Simulation summary

## iridium palladium phosphide IrPdP (space group P4/nmm)
DFT-r2SCAN results
real part of the relative permittivity at 633 nm: 2.8
imaginary relative permittivity (2nk) at 633 nm: 23

## cadmium neptunium iodide Cd₂NpI₈ (space group C2/m)
r2SCAN+rVV10 results
first-neighbor distance r(Cd–I): 2.68 Å
first-neighbor distance r(Np–I): 3.01 Å

## ordered Ba₀.₂₅Sr₀.₇₅SnO₃ (space group Pm), 119Sn Mössbauer effect
DFT-r2SCAN results
mean IS (vs. CaSnO₃ or SnO₂): 0.04 mm/s

## intermetallic Sr₂AgAu₃Al₄ (space group P4̄m2)
DFT-r2SCAN results
width of the hyperbolic region: 0.00 eV
absorptive part ε2 of the interband dielectric function averaged from 800 to 2500 nm: 42

## intermetallic Ca₅Au₃ (space group P6₃/mcm)
DFT-r2SCAN results
formation energy: -0.68 eV per atom

## intermetallic Ba₃AgTl₂ (space group Cmmm)
DFT-r2SCAN results
bulk resistivity times mean free path along the axis where the product is largest: 42.4 ×10⁻¹⁶ Ω m²

## C₄H₁₂BrN (space group P4/nmm)
r2SCAN+rVV10 results
theoretical E_gap: 5.35 eV

## intermetallic ScCoIn (space group Pnma)
DFT-r2SCAN results
bulk modulus B0: 88 GPa